Crystal	Space group	Case	Theory	Remark	Result
yttrium bismuthide	P-6m2	(20-21)-oriented surface	DFT-r2SCAN	-	γ<sub>surf</sub> 0.76 J m-2
AgPN<sub>2</sub>	I-42d	-	DFT-HSE06	-	volume per atom 11.0 Å3/atom
Ag<sub>2</sub>CdP<sub>8</sub>	P2<sub>1</sub>/c	-	r2SCAN+rVV10	-	crystallographic density D<sub>x</sub> 4.47 g/cm3; energy above the convex hull of competing phases 5 meV atom⁻¹; E<sub>coh</sub> 3.36 eV atom⁻¹
YCuO3	Cmme	-	r2SCAN+U	-	bulk elastic modulus 140 GPa
Li<sub>2</sub>HgTe<sub>2</sub>	Fdd2	(010)-oriented surface	r2SCAN+rVV10	-	valence band maximum below the vacuum level 5.76 eV
4H-BaRuO3	P63/mmc	-	DFT-r2SCAN	-	shear modulus 61 GPa; Young's modulus (Y) 155 GPa
Ta<sub>2</sub>Nb<sub>2</sub>Re<sub>3</sub>	I4/mmm	-	DFT-PBEsol	-	calculated band gap 0.00 eV
FePd<sub>9</sub>O<sub>10</sub>	P2/m	-	r2SCAN+U	-	volume per atom 12.5 Å3/atom
(NO)<sub>2</sub>(B<sub>2</sub>F<sub>7</sub>)(BF<sub>4</sub>)	C2	-	the Bethe-Salpeter equation for an X-ray absorption spectrum (on r2SCAN's bands)	at one of O's 2 sites	O K-edge XANES first-peak cross section (BSE) 9.84 Mb
PbBi<sub>6</sub>O<sub>12</sub>	P1	-	DFT-r2SCAN	-	magnetic moment 0.00 μB/atom
Ge<sub>4</sub>MoReN<sub>8</sub>	Pmma	-	r2SCAN, for the best-conducting or the mean polarisation	-	threshold energy for interband transitions to give ε″ = 1 (most conductive or averaged polarisation) 0.56 eV; lowest plasmon energy (best-conducting or mean polarization) 0.95 eV
VO	P63/mmc	temperature: 300, grain: 20	DFT-r2SCAN	without scattering by spins	κ<sub>L</sub> along the highest-κ direction at 300 K (r2SCAN, BTE) 62.89 W/m-K; lattice contribution to the thermal conductivity at 300 K (directional average, single isotope per element, r2SCAN + BTE) 61.84 W/m-K; r2SCAN phonon thermal conductivity in the a direction at 300 K from Boltzmann transport theory 61.26 W/m-K; BTE-calculated b-direction phonon thermal conductivity κ<sub>ph</sub> at 300 K in r2SCAN 61.26 W/m-K; phonon thermal conductivity along the c axis at 300 K from r2SCAN Boltzmann transport calculations 62.89 W/m-K
Ti<sub>2</sub>Nb<sub>2</sub>Te	P4/nmm	-	r2SCAN+rVV10	-	ΔH<sub>f</sub> -0.27 eV atom⁻¹
BaC	I4<sub>1</sub>/amd	-	DFT-r2SCAN	-	volume per atom 33.4 Å3/atom
In<sub>2</sub>SeS	P2<sub>1</sub>2<sub>1</sub>2<sub>1</sub>	-	r2SCAN+rVV10	-	crystallographic density D<sub>x</sub> 5.58 g/cm3; energy above the convex hull of competing phases 20 meV atom⁻¹; E<sub>coh</sub> 3.41 eV atom⁻¹
Y2BiO2	I4/mmm	-	DFT-r2SCAN	-	polarization-dependent reflectance difference (633 nm) 64 points; a* minus b* in the CIE L*a*b* colour space -16
CuCON2BF4	Cm, monoclinic	-	r2SCAN+U+rVV10	-	crystallographic density D<sub>x</sub> 2.16 g/cm3; energy above the convex hull of competing phases 56 meV atom⁻¹
Sr<sub>4</sub>HfN<sub>4</sub>	P-1	-	DFT-r2SCAN	-	conduction-band density of states effective mass 0.39 m₀; DOS effective mass m<sub>d</sub>* for holes 2.77 m₀; smallest vertical gap to the next band up among states near the conduction band edge 0.78 eV; electron effective mass in the lightest direction 0.32 m₀; m*<sub>e</sub> along the heaviest axis 0.48 m₀; absolute CBM offset between spin channels 0.00 eV
Ca<sub>2</sub>Ta<sub>2</sub>O<sub>6</sub>F	Fd-3m	-	r2SCAN, from the Fermi surface	-	average plasma frequency 0.50 eV
ZnSi<sub>8</sub>S	R3m	-	TASK	-	calculated offset of the lowest direct gap above the band gap from the TASK meta-GGA 0.67 eV
NaCuAl<sub>2</sub>Te<sub>4</sub>	Pc	-	r2SCAN+rVV10	-	volume per atom 30.3 Å3/atom
Ta<sub>8</sub>MoGa<sub>2</sub>Sn	Cccm	-	DFT-r2SCAN	-	calculated band gap 0.00 eV
Mg<sub>6</sub>GeO<sub>8</sub>	Fm-3m	-	DFT-r2SCAN	-	calculated band gap 5.15 eV
LuBO3	P63/m	(20-21) surface	DFT-r2SCAN	-	γ<sub>surf</sub> 1.29 J m-2